DFT results

Formula; System; Method; Remark; Result
bare GaAs(110) following hydrogen adsorption, 13.3 × 10¹⁴ cm⁻² H added; 1.35 nm² cell; rev-vdW-DF2//r²SCAN+rVV10; "a rebuilt layer, which a real surface needn't reach; r2SCAN+rVV10 missed its lab check on level shifts"; shift of the vacuum level from the unmodified surface, relative to the potential deep in the slab -0.47 eV
amorphous HfO2 on an amorphous In3GaZn2O8 substrate; "O vacancy with added H (charge +3; 1.1 Å into the amorphous In3GaZn2O8 from the interface; nearest its centre are H at 0.0 Å, O at 1.0 Å and O at 1.7 Å) in a stack"; PBEsol on HSE06 geometries; "atoms' shifts narrowly missed their lab check; one small model of the interface; includes a wider rearrangement of the stack; atoms move off their sites; the passivant doesn't stay bonded at the defect"; "defect-induced O 1s core-level binding energy shift (initial-state approximation, single atom at 3.4 Å from the defect centre, lower-valued of 2 groups there) 0.72 eV; defect-induced O 1s XPS binding energy shift in the initial-state approximation for the one atom of the higher-valued of 2 types located 3.4 Å from the center of the defect 0.90 eV; defect-induced initial-state ΔEB(Zn 2p) for one atom at a distance of 3.4 Å from the defect center -0.22 eV; defect-induced initial-state ΔEB(O 1s) for one atom at a distance of 3.5 Å from the defect center 0.53 eV"